Crystal, Symmetry, Case, Functional, Remark, Result
polar Pca2₁ phase of ZrO2 with 6.25 cat.% Mg and 12.5 cat.% Nb, -, "zero stress, one Zr26Nb4Mg2O64 special quasirandom structure (SQS)", r2SCAN+rVV10, -, density 5.924 g/cm³; effective polar phonon frequency 296 cm-1
W (tungsten), "Im-3m, cubic", "chlorine atoms randomly occupying tungsten lattice sites, 12.0 defects per 100 lattice sites", PBEsol, the lattice partly rebuilt itself on relaxing, density 17.6 g/cm³; volume change from the perfect crystal with as many sites (uncertain by 0.5 points or more) 1.0 %
polar Pca2₁ phase of HfO2 with 6.25 cat.% Al and 3.12 cat.% Mo, -, "zero stress, one Hf29Al2MoO64 special quasirandom structure (SQS)", r2SCAN+rVV10, -, density 10.047 g/cm³; effective polar phonon frequency 298 cm-1
NiAl, Pm-3m, "randomly placed F atoms on Ni sites, 2.8 per 100 lattice sites, or 6% of the Ni sites", PBEsol, many defects may have changed form on relaxing, density 5.85 g/cm³; volume change from the perfect crystal with as many sites (uncertain by 0.5 points or more) 1.2 %
polar orthorhombic Hf0.75Zr0.25O2 (space group 29) with a cation-site Ti fraction of 3.12%, -, "zero stress, one Hf23Zr8TiO64 special quasirandom structure (SQS)", r2SCAN+rVV10, -, density 9.244 g/cm³; effective polar phonon frequency 305 cm-1
polar Pca2₁ HfO2 containing La on 6.25% of cation sites together with compensating O-site vacancies on 1.56% of O sites, -, "film orientation (001), 0% biaxial strain, Hf30La2O63 simulation cell, one quasi-random structure", r2SCAN+rVV10, -, density 10.200 g/cm³; effective polar phonon frequency 297 cm-1
solid C7H21B3ClN5 (SMILES CN(C)B1N(C)B(Cl)N(C)B(N(C)C)N1C), -, "P21/c phase, molecular solid, 4 formula units in each primitive cell", rev-vdW-DF2, -, density 1.270 g/cm³; lattice constant along the unique axis 10.244 Å
Ru (ruthenium), "P6_3/mmc, hexagonal", "titanium atoms randomly occupying ruthenium lattice sites, 6.2 defects per 100 lattice sites", PBEsol, -, density 12.2 g/cm³; volume change from the perfect crystal with as many sites (uncertain by 0.5 points or more) 0.8 %